NbMoAl10 [No. 149] by revTPSS => calculated band gap 0.00 eV
MgCd3S4 [No. 156] by PET-OMat-S (machine-learned potential) => volume 25.4 Å³/atom
ZnTlAlSeTe3 [No. 1] by LDA => formation energy -0.34 eV/atom
BaCdSn2Se4 [C2/m] by r²SCAN => lowest optical phonon at the zone centre (negative if imaginary) 35.68 cm⁻¹
Sn5Ge4Si [Imm2], at 6 GPa by PET-OMat-S (machine-learned potential) => volume 26.6 Å³/atom
KRbSnCl6 [No. 156] by PET-MAD-S 1.6 (machine-learned potential) => highest zone-centre vibration of the computed cell 302.0 cm⁻¹
AcScSeO6 [No. 149], at the lattice parameters of AcScTeO6 by GGA-PBEsol (remark: without LO-TO splitting) => highest zone-center phonon frequency 628 cm-1
CaAgSeCl [No. 166], (0001)-plane biaxial strain: +3%, cell clamped out of plane by LDA => calculated band gap 1.36 eV